Compound  Space group  Case  Method  Remark  Result
hafnium oxide  Pca2_1, #29  tantalum–silicon complex (Ta(Hf)–Si(Hf))  HSE06  the host may rearrange around Si_Hf–Ta_Hf(+3); shallow levels aren't counted  upper limit of the stable charge-state range 3 e
4H-silicon carbide  P6_3mc, #186  scandium–phosphorus complex (Sc(Si)–P(C))  HSE06  shallow levels aren't counted  upper limit of the stable charge-state range 1 e; lowest stable net charge 0 e